Calculated properties

At the r²SCAN+U level, V<sub>3</sub>K<sub>2</sub>O<sub>8</sub> in P4bm (remark: the magnetic order is undecided) shows a total magnetic moment per atom of 0.1 μ_B/atom.

According to PBE, Pd<sub>3</sub>LaO<sub>4</sub> in Pm-3n has a total magnetic moment per atom of 0.0 μ_B/atom.

At the r2SCAN level, BaRa<sub>2</sub>PoO<sub>6</sub> in C2/m shows a total magnetic moment per atom of 0.0 μ_B/atom.

At the r2SCAN level, PbAlSrH in P3m1 shows a total magnetic moment per atom of 0.0 μ_B/atom.

At the PBE level, IrSr<sub>2</sub>H<sub>5</sub> in I4mm shows a total magnetic moment per atom of 0.0 μ_B/atom.

At the r²SCAN+rVV10 level, SiAsH in P213 shows a total magnetic moment per atom of 0.0 μ_B/atom.

At the r2SCAN level, AuCuSr in P-6m2 shows a total magnetic moment per atom of 0.0 μ_B/atom.

According to r2SCAN, orthorhombic InLaO<sub>3</sub> has a total magnetic moment per atom of 0.0 μ_B/atom.